Zn substituting for Mo in MoO3-II (space group P21/m) (12.5% Zn) was studied in HSE06, where its calculated gap between filled and empty levels equals 1.538 eV, its net spin moment of the cell equals 4 μB and its largest spin moment on one atom equals 1.652 μB.

Within r²SCAN, SrLaAgS2Te (space group Cmcm) is found to have a lattice constant a of 4.217 Å, a lattice constant b of 14.43 Å and a lattice constant c of 11.62 Å.

Within PBEsol, a Ge$_{3}$Si$_{2}$C(11$\bar{2}$0) slab (space group P3m1, no. 156) (d$_{slab}$ = 5.6 Å) is found to have a mean distance to the nearest neighbour of 2.150 Å, a distance between the film's outermost nuclei of 4.697 Å and a shortest distance between two atoms of 1.519 Å.

Within HSE06, a substitutional Pd impurity at the Ru site in Ba$_{2}$RuIrGa$_{6}$ (space group Fm$\bar{3}$m, no. 225) (1/4 substitution) (remark: doubtful) is found to have a substitution energy of -0.18 eV.

Within HSE06, CuAgCdI$_{4}$ (space group C2, no. 5) is found to have a volume of 37.1 Å³/atom.

Cs$_{3}$RbPd$_{2}$H$_{4}$ (space group Amm2, no. 38) was studied in r²SCAN, where its elastic Debye temperature equals 125.4 K.

A substitutional As impurity at the S site (site 2 of 2) in In$_{2}$Ga$_{2}$SSe$_{3}$ (space group P1, no. 1) (1/4 substitution) was studied in r2SCAN+rVV10 (remark: doubtful: the moment doesn't fit the electron count, so bands are partly filled on this k-mesh), where its net spin moment of the cell equals 0.777 μB and its largest spin moment on one atom equals 0.146 μB.

The (10-10) surface of La2Cu3Si (space group P63/mmc) (14.3 Å film) was studied in r2SCAN+rVV10, where its density of states within about 0.2 eV of the Fermi level equals 0.535 states/eV per atom.